Simulation summary

Calculations on cubic In4PN3 in P-43m, #215 with PBE (remark: doubtful) yield a GH of 38.73 GPa, a Hill-averaged Young's modulus of 102.7 GPa, a second-order elastic constant C11 of 130.4 GPa, a second-order elastic constant C12 of 82.18 GPa, a second-order elastic constant C44 of 53.23 GPa and a VRH Poisson's ratio of 0.326.
With PET-MAD-S 1.6 (machine-learned potential), we obtain for trigonal In3Ga3P5As in P3m1, #156 a second-order elastic constant C44 of 31.68 GPa.
With LDA, we obtain for Ta3NbO10 in Pm (+0.8% biaxial strain in the (001) plane) a mean atomic volume of 13.6 Å³/atom.
With PBEsol, we obtain for ZrTiN2 in P-6m2 (+1.5% biaxial strain in the (0001) plane, other dimensions held) an average nearest-neighbor distance of 2.199 Å, a d_min(N–first shell) of 2.180 Å and a distance from nitrogen to the furthest atom in its first coordination sphere of 2.256 Å.